At the r2SCAN level, tetragonal Ca5GeSi2 (I4/mcm) (remark: only rough, in a semimetal) shows a ratio of the second-greatest to the greatest of the three principal plasma energies of 1. According to r2SCAN+rVV10, tetragonal Ni2N (P4/mmm) has a ratio of the second-greatest to the greatest of the three principal plasma energies of 0.74, a share of sunlight that a flat surface absorbs of 43 %, a transmittance of daylight through a film 10 nm thick of 27 %, a plasmonic quality −ε1/ε2 at 633 nm of 0.00, a reflectance at 633 nm of 47 % and a contrast of the reflectance between polarisations at 633 nm of 8 points. According to r2SCAN+rVV10, tiemannite (HgSe) (remark: only rough, in a semimetal) has a ratio of the second-greatest to the greatest of the three principal plasma energies of 1. At the r2SCAN level, Fe3Co7 (C2/m) shows a ratio of the second-greatest to the greatest of the three principal plasma energies of 0.97, a share of sunlight that a flat surface absorbs of 33 %, a transmittance of daylight through a film 10 nm thick of 26 %, a plasmonic quality −ε1/ε2 at 250 nm of 1.10, a reflectance at 250 nm of 61 % and a contrast of the reflectance between polarisations at 250 nm of 1 points. According to r2SCAN, tetragonal YMg12 (I4/mmm) has a ratio of the second-greatest to the greatest of the three principal plasma energies of 0.74, a share of sunlight that a flat surface absorbs of 21 %, a transmittance of daylight through a film 10 nm thick of 18 %, a plasmonic quality −ε1/ε2 at 633 nm of 1.23, a reflectance at 633 nm of 80 % and a contrast of the reflectance between polarisations at 633 nm of 2 points. According to r2SCAN, Pr5Bi4Te (R-3m) has a ratio of the second-greatest to the greatest of the three principal plasma energies of 1, a share of sunlight that a flat surface absorbs of 60 %, a transmittance of daylight through a film 10 nm thick of 34 %, a plasmonic quality −ε1/ε2 at 633 nm of 0.00, a reflectance at 633 nm of 39 % and a contrast of the reflectance between polarisations at 633 nm of 0 points. At the r2SCAN level, Nb4Co2N (Fd-3m) shows a ratio of the second-greatest to the greatest of the three principal plasma energies of 1, a share of sunlight that a flat surface absorbs of 41 %, a transmittance of daylight through a film 200 nm thick of 0.00 %, a plasmonic quality −ε1/ε2 at 555 nm of 0.00, a reflectance at 555 nm of 53 % and a contrast of the reflectance between polarisations at 555 nm of 0 points. At the r2SCAN+rVV10 level, Cu3TeSe4 (Cmmm) shows a ratio of the second-greatest to the greatest of the three principal plasma energies of 0.93, a share of sunlight that a flat surface absorbs of 30 %, a transmittance of daylight through a film 10 nm thick of 23 %, a plasmonic quality −ε1/ε2 at 633 nm of 0.68, a reflectance at 633 nm of 70 % and a contrast of the reflectance between polarisations at 633 nm of 13 points.